Simulation summary

MS-PBEl run on orthorhombic Ga2VTa in Amm2, No. 38 finished: atomic volume = 15.3 Å³ per atom
r²SCAN run on InB2As3 in I-4m2 finished: crystal density = 5.589 g/cm3, mean distance to the closest neighbouring atom = 2.206 Å, a-axis length = 3.614 Å, cell length c = 16.43 Å, average distance from the In site to its 4 nearest neighbors = 2.559 Å
r²SCAN run on tetragonal HgLiFrSe2 in I-4m2, No. 119 (remark: doubtful) finished: ε(0) = 13.3
GGA-PBEsol run on rhombohedral Al4InAs4P in R3m, No. 160 finished: bulk elastic modulus = 71 GPa
GGA-PBEsol run on monoclinic ZnSn2PbS4 in Cm, No. 8, +3% biaxial strain in the (100) plane (remark: doubtful) finished: mean high-frequency relative permittivity = 11.86, long-wavelength index of refraction (isotropic average) = 3.444
WC run on cubic IrNbHfTi in F-43m, No. 216 finished: density of electronic states g(E) within roughly 0.2 eV on either side of the Fermi level = 1.115 states/eV per atom, average band velocity magnitude at EF = 3.708 10⁵ m/s
GLLB-SC run on cubic RhCsRb2F6 in Fm-3m, No. 225 finished: calculated bandgap energy = 4.28 eV
PET-OMat-S (machine-learned potential) run on cubic Ni2Si (dinickel silicide) in Fm-3m, No. 225 finished: formation energy from the elements = -0.40 eV atom⁻¹ [observed: Ni2Si (orthorhombic, Pnma): formation enthalpy = -34.1 kcal/mol (298 K)]
GGA-PBEsol run on tetragonal ordered K2Te0.5Se0.5 in P4/mmm, No. 123 finished: lowest zone-center optical phonon frequency (negative if imaginary) = 65.31 cm⁻¹, mean high-frequency relative permittivity = 3.467, long-wavelength index of refraction (isotropic average) = 1.862, ne − no = 0.003
PBEsol+D3(BJ) run on monoclinic ordered MgS0.25Te0.75 in Cm, No. 8, +2% biaxial strain in the (001) plane finished: E_strain = 2.942 meV/atom, mean in-plane stress σ∥ (positive = tensile) = 0.804 GPa
HSE06 run on MgCdZn2S4 in R3m, -1.2% uniaxial strain along [11-20] finished: calculated bandgap energy = 2.76 eV
HSE06 run on HfNbSi in Ima2 finished: formation energy from the elements = -0.75 eV atom⁻¹
PET-OMat-S (machine-learned potential) run on orthorhombic Ru5Ta in Cmmm, No. 65 finished: formation energy from the elements = -0.07 eV atom⁻¹
r²SCANh run on tetragonal AlP (aluminum monophosphide) in P42/mnm, No. 136 finished: atomic volume = 21.4 Å³ per atom
LDA run on tetragonal Ga4InP3As2 in I-4m2, No. 119 (remark: without LO-TO splitting) finished: highest Γ-point phonon frequency = 369 cm⁻¹
r²SCAN run on LaSc2Zn in P4mm finished: atomic volume = 25.3 Å³ per atom